DFT results

La2CoAlO6 (P4/mmm), -1% biaxial strain in the (100) plane; MACE-MPA-0 (machine-learned potential); volume 11.2 Å³ per atom
orthorhombic GeSnO₄ (Cmmm); PBE; volume 11.2 Å³ per atom
tetragonal Ag-Cu-Au compound AgCuAu (I4mm), at 16 GPa; EAM (force field); volume 13.9 Å³ per atom
RhCoAl2 (P4/mmm), -0.75% uniaxial strain along [100]; RPBE; volume 12.8 Å³ per atom
hexagonal molybdenum tungsten sulfide (MoWS₄) (P-6m2), +1% biaxial strain in the (0001) plane; GFN1-xTB (tight binding) (remark: doubtful: it relaxed to a cell whose proportions differ from the given one's by over 8%); volume 17.6 Å³ per atom
monoclinic Ti₂SiGe₃ (C2), +1% uniaxial strain along [001]; PET-MAD-S 1.6 (machine-learned potential); volume 15.4 Å³ per atom
2H-GaSb; PBEsol; volume 28.6 Å³ per atom
rhombohedral LiSbBr₄ (R-3m); PET-MAD-S 1.6+D3(BJ) (machine-learned potential); volume 26.4 Å³ per atom